Pt5Ta, (110) thin film, about 14 Å thick ({311} on the underlying cubic axes), with Rh for the outermost Pt / HISS / workfunction 4.89 eV
HgZn4SeS3Te (Pm) / DFT-PBEsol / Se–neighbour distance averaged over the 4 closest atoms 2.449 Å / S–neighbour distance averaged over the 4 closest atoms 2.378 Å
LuNi (No. 62), (010) facet, 4.0 Å film / r²SCAN+rVV10 / N(E) within ~0.2 eV of EF 0.466 states/eV per atom
BeCd2SeTe2 (No. 119) / mBJ / computed largest energy gap near the Fermi level 1.923 eV / computed gap between the highest occupied and lowest unoccupied levels 1.923 eV
Sc2Se (Pnma), (100) surface, 3.6 Å film / DFT-PBEsol / N(E) within ~0.2 eV of EF 1.804 states/eV per atom
Ba2MnO4 (No. 139), (100) facet, 9.8 Å film / HSE03 (remark: not the ground state) / workfunction 3.75 eV
CrN5Ti2Zr2 (No. 107), (110) facet, 8.7 Å film / DFT-PBEsol (remark: not the ground state) / surface formation energy 1.28 J/m²
InPd2Ti2, (100) thin film, about 11 Å thick (on the ordered crystal's own axes), with Pt for the outermost Pd / vdW-DF-cx (remark: doubtful: the cells may be in different spin or electronic states, so their differences needn't come from the stated change) / workfunction 3.71 eV
Sc2Cr2CSi2 (C2/m), (100) surface, 8.5 Å film / vdW-DF-cx / computed VBM–CBM gap 0.00 eV
La4CoNi3O10 (P-1) / DFT-PBEsol / E_f -2.26 eV/atom
HfN2Ti (No. 141), neutral Ti vacancy, 32-atom cell / DFT (r2SCAN) / N(E) within ~0.4 eV of EF 0.344 states/eV per atom
Ni2O7PV (No. 8), neutral Ni vacancy, 33-atom cell / DFT (r2SCAN) / M_tot per cell 8 μB / maximum spin magnetic moment on a single atom 1.687 μB
Cu6GaMn (No. 38), Au at the Cu position (site 2 of 4), 1 in 24 / MACE-MPA-0 (machine-learned potential) / substitutional energy -0.08 eV
IrAsTe (P21/c), neutral Ir vacancy, 24-atom cell / DFT (r2SCAN) / mean outward relaxation of the nearest neighbours around the defect 0.014 Å / maximum host-atom displacement 0.167 Å
AgSn2As3 (Cc), (010) surface, 6.4 Å film / DFT-PBEsol (remark: doubtful) / workfunction 4.76 eV
MgPdZr (No. 157), neutral Mg vacancy, 27-atom cell / mBEEF / N(E) within ~0.4 eV of EF 0.749 states/eV per atom
CN4Y5 (No. 166), neutral C interstitial, 30-atom cell, from the pure elements / hybrid DFT (HSE06) (remark: doubtful: it includes the strain energy of another functional's geometry) / defect formation enthalpy ΔHf -1.96 eV
Sc3Ir2Co (P-3m1), (10-10) surface, 11.6 Å film / DFT-PBEsol / workfunction 3.38 eV
C5Si2TiW2 (No. 160), neutral Si vacancy (site 2 of 2), 40-atom cell / r²SCAN+D3(BJ)-ATM / N(E) within ~0.4 eV of EF 0.321 states/eV per atom
AsO8Sc2V (No. 119) / hybrid DFT (HSE06) / computed VBM–CBM gap 4.88 eV
Cs2CaICl3 (Immm) / DFT (r2SCAN) (remark: doubtful) / harmonic average of the effective mass of holes over crystal directions 1.805 m_e
Ta4V3 (P6/mmm), neutral Ta vacancy (15-fold site), 28-atom cell / TM / N(E) within ~0.4 eV of EF 1.121 states/eV per atom
CoMg4NiSc4 (No. 65) / DFT (r2SCAN) (remark: doubtful) / V/N 20.2 Å3/atom
Ga4ScZr (No. 216), W at the Zr position, 1 in 4 / DFT (r2SCAN) / unit-cell parameter a 7.374 Å / mean dopant-site bond length (CN = 16) 3.068 Å / volume change per atom -2.144 %